r²SCAN predicts that Zn₄CuSc₅ (P4/mmm, no. 123) has a N_3d(E_F) of Sc in states/(eV·Sc atom) of 1.09, a N_3d(E_F) of Cu in states/(eV·Cu atom) of 0.11 and a N_3d(E_F) of Zn in states/(eV·Zn atom) of 0.020.
r²SCAN gives MgIn (I41/amd) a σ_abs/V for a small spherical nanoparticle in water at λ = 400–700 nm of 4.8 μm²/μm³ and a σ_abs/V for a small spherical nanoparticle in water at λ = 700–1350 nm of 2.0 μm²/μm³.
r²SCAN gives Ta₄LiO₈ (Cm, no. 8) a formation energy per atom of -2.84 eV atom⁻¹.
r2SCAN+U gives Ba2MoF8 (C2/m) a Mo quadrupolar coupling magnitude of 7.18 MHz and a highest Mo NQR frequency of 1.96 MHz.
r²SCAN predicts that CoMnYP₂ (I4̄m2, no. 119) has a reflectance at 450 nm of 38 %, a reflectance at 550 nm of 46 %, a reflectance at 633 nm of 48 % and a reflectance at 650 nm of 48 %.
r²SCAN gives CaYbH2Cl2 (P4mm) a nearest-neighbour Yb–H distance of 2.30 Å, a nearest-neighbour Ca–H distance of 2.32 Å, a nearest-neighbour Yb–Cl distance of 2.88 Å and a nearest-neighbour Ca–Cl distance of 2.89 Å.
r²SCAN predicts that AgPtLa₂Ge₄ (Amm2, no. 38) has a bare conduction-electron plasma energy E_p of 3.22 eV, a lowest of the three principal unscreened plasma energies of 2.52 eV, an energy of the lowest plasmon mode of 13.24 eV, a negative of the ratio of the real to the imaginary part of the permittivity at 633 nm of 0.03, a solar-weighted absorptance of an optically thick sample of 43 % and a visible light transmittance of a 10 nm film of 27 %.
r²SCAN predicts that Sn₂PdRuSr (P4/nmm, no. 129) has a n(Ru 4d) per atom summed over filled states of 7.7, an E_F-referenced center of mass of the occupied Ru 4d partial DOS of -1.49 eV, a n(Pd 4d) per atom summed over filled states of 9.4, an E_F-referenced center of mass of the occupied Pd 4d partial DOS of -3.30 eV, a n(Sn 5s) per atom summed over filled states of 1.5 and an E_F-referenced center of mass of the occupied Sn 5s partial DOS of -7.51 eV.